Simulation summary

| compound | space group | system | functional | remark | result |
|---|---|---|---|---|---|
| ScPdGa | P-6m2 | (11-20) surface, 6.5 Å film | HSEsol | doubtful: it includes the strain energy of another functional's geometry | surface energy 1.8 J/m^2 |
| ScFeC2 | P4/nmm | (100) surface, 6.6 Å film | PBEsol | - | surface energy 2.4 J/m^2 |
| NbPo2H | R3m | sheet, 2 layers | rVV10 | - | ionization potential 4.5 eV |
| TiCr2Mn | F-43m | V substituting for Cr (next to 4 Cr and 4 Ti), 1 in 16 | HSE06 | - | electronic DOS in a window of about ±0.4 eV centered on the Fermi energy 0.635 states/eV per atom |
| Bi1 C1 O3 | R3̄m | - | HSE06+D3 | - | lattice parameter along the a axis 5.049 Å; unit-cell edge length c 18.82 Å; ρ 6.451 g/cm3; nearest-neighbor distance averaged over all atoms 1.530 Å; average layer-to-layer distance 6.273 Å |
| La3 O6 Sc1 | Amm2 | - | HSE06 | - | calculated largest gap near EF 5.129 eV; calculated HOMO-LUMO gap 5.129 eV |
| SbVO4 | P21/c | (001) surface, 5.2 Å film | r2SCAN | not the ground state | electron affinity χ 4.8 eV |
| wurtzite-stannite MgCu₂SiSe₄ | - | Cl substituting for Se (Cl_{Se}) (site 1 of 3), on 1 of 16 sublattice sites | HSE06 | - | calculated largest gap near EF 1.182 eV; calculated HOMO-LUMO gap 1.182 eV; net magnetic moment of the simulation cell (spin only) 1 μB; largest local spin magnetic moment μ_spin 0.289 μB |